{"compound": "InGaZnO₄ with an amorphous structure", "system": "In atom (bonded to 5 O; to 6 O without the defect; 2.09 Å from the defect) at an O vacancy (charge 0; the missing O was bonded to 3 In and 1 Ga; nearest metals In at 1.5 Å, In at 2.1 Å, Ga at 2.5 Å, In at 2.8 Å and Ga at 3.5 Å)", "method": "LAK on r2SCAN geometries", "remark": "such values missed their lab check, which had only other elements; a learned potential made the glass", "quadrupole coupling C_Q of ¹¹⁵In [MHz]": 189}
{"compound": "amorphous SiO₂ surface with an OH density of 4.1 nm⁻²", "system": "RuO4 adsorbed on a full inhibitor layer of butylphosphonic acid (bound by BuPO3H2 + OH* → PC4H10O3* + H2O; 3.4 per nm²), less one molecule per cell,, 1.45 nm² supercell", "method": "transition-state theory on HSE06-D3(BJ)//r2SCAN+rVV10", "remark": "not checked against measurements; one patch of a glass that a learned potential made; the slab has a lower form; with estimated vibrations", "Arrhenius activation energy of molecular desorption (250 °C) [eV]": 0.57, "log10 of the rate constant of molecular desorption in s⁻¹ (150 °C)": 8.5, "log10 of the rate constant of molecular desorption in s⁻¹ (250 °C)": 9.9, "log10 of the rate constant of molecular desorption in s⁻¹ (350 °C)": 10.7}